A neutral Mo vacancy defect in rhombohedral molybdenum disulfide (-1% biaxial (0001) strain, 36-atom supercell, Mo-rich conditions) was studied in rev-vdW-DF2, where its formation enthalpy equals 7.05 eV.
Within DFT-PBE, a (110) slab of ordered Hf0.5Zr0.5O2 (space group I41/a) (3.6 Å slab) is found to have a surface formation energy of 0.80 J/m².
Within DFT-PBEsol, Ru at the Ta position (6-fold site) in magnesium titanium tantalum oxide (MgTiTa2O8) (space group P2) (1 of 4 replaced) (remark: doubtful) is found to have a largest local magnetic moment (spin contribution) of 1.362 μB.
Within DFT-PBEsol, intermetallic Na3Li3ZnGa2 (space group Cm) is found to have an electronic density of states near the Fermi level (within about 0.4 eV) of 0.413 states/eV per atom and an enthalpy of mixing ΔH_mix from the C2/m end members Na6ZnGa2 and Li6ZnGa2 of 44.70 meV/atom.